First-principles data

Within r2SCAN ΔSCF, Cl at the S position neighboring the H interstitial in 2H-molybdenum disulfide (2H polytype, at the measured lattice, charge 0, atom: Cl with 2 Mo at 2.53 Å and 6 S at 2.85 to 3.26 Å, part of the defect) (remark: such values missed their lab check, which had only other elements) is found to have a ΔEB(Cl 2p) relative to Cl_S (q = +1) of -1.89 eV, a Cl 2p BE shift due to initial-state effects, relative to the Cl-on-S defect at q = +1 of -1.80 eV and a final-state contribution to the Cl 2p core-level shift relative to Cl on the S site in charge state +1 of -0.09 eV.

Cl at the S position neighboring N at the S position in 2H-tungsten disulfide [P6_3/mmc] (2H polytype, at the measured lattice, charge 0, atom: Cl with 3 W at 2.52 Å, 1 N at 2.77 Å and 6 S at 3.16 to 3.17 Å, part of the defect) was studied in r2SCAN ΔSCF (remark: such values missed their lab check, which had only other elements), where its ΔEB(Cl 2p) relative to Cl_S (q = +1) equals -1.01 eV, its Cl 2p BE shift due to initial-state effects, relative to the Cl-on-S defect at q = +1 equals -0.95 eV and its final-state contribution to the Cl 2p core-level shift relative to Cl on the S site in charge state +1 equals -0.06 eV.

Within PBEsol ΔSCF on r2SCAN geometries, As on Si's site next to interstitial Cl in diamond cubic Si [Fd-3m] (charge 0, atom: Cl with 1 Si at 2.06 Å, part of the defect) (remark: such values missed their lab check, which had only other elements; one k-point can split like atoms by about 0.3 eV) is found to have a Cl 2p binding energy minus that of interstitial chlorine in charge state +1 of -1.46 eV.

Cl at the O position neighboring an O vacancy defect in alpha-alumina (charge +1, atom: Cl with 4 Al at 2.15 to 2.29 Å and 9 O at 2.64 to 2.78 Å, part of the defect) was studied in PBEsol ΔSCF on r2SCAN geometries (remark: such values missed their lab check, which had only other elements), where its ΔEB(Cl 2p) relative to Cl_O (q = +1) equals -0.23 eV.

Cl at the C position neighboring the H interstitial in 4H-silicon carbide (4H polytype, charge 0, on the C site with 4 Si at 1.88 to 1.90 Å, atom: Cl with 4 Si at 2.21 to 2.61 Å, part of the defect) was studied in r2SCAN ΔSCF (remark: such values missed their lab check, which had only other elements), where its ΔEB(Cl 2p) relative to Cl_C (q = +3) equals -1.89 eV, its Cl 2p BE shift due to initial-state effects, relative to the Cl-on-C defect at q = +3 equals -1.95 eV and its final-state contribution to the Cl 2p core-level shift relative to Cl on the C site in charge state +3 equals 0.06 eV.

Cl on O's site next to a vacancy of O in monoclinic ZrO2 [P21/c] (charge +3, on the O site with 3 Zr at 2.05 to 2.16 Å, atom: Cl with 4 Zr at 2.51 to 2.86 Å and 6 O at 2.64 to 3.11 Å, part of the defect) was studied in HSE06 ΔSCF on r2SCAN geometries (remark: such values missed their lab check, which had only other elements), where its ΔEB(Cl 2p) relative to Cl_O (q = +1) equals 0.75 eV.

Within PBEsol ΔSCF on r2SCAN geometries, Cl on Se's site next to interstitial H in 2H-WSe2 [P63/mmc] (2H polytype, at the measured lattice, charge 0, atom: Cl with 2 W at 2.54 Å and 2 Se at 2.93 Å, part of the defect) (remark: such values missed their lab check, which had only other elements) is found to have a ΔEB(Cl 2p) relative to Cl_Se (q = +1) of -1.95 eV.

Within r2SCAN ΔSCF, C at the O position neighboring Cl at the O position in monoclinic gallium oxide (charge -1, on the O site with 4 Ga at 1.87 to 2.07 Å and the O site with 3 Ga at 1.84 to 1.94 Å, atom: Cl with 3 Ga at 2.20 to 2.50 Å and 2 O at 2.79 Å, part of the defect) (remark: such values missed their lab check, which had only other elements) is found to have a ΔEB(Cl 2p) relative to Cl_O (q = +1) of -1.27 eV, a Cl 2p BE shift due to initial-state effects, relative to the Cl-on-O defect at q = +1 of -1.24 eV and a final-state contribution to the Cl 2p core-level shift relative to Cl on the O site in charge state +1 of -0.03 eV.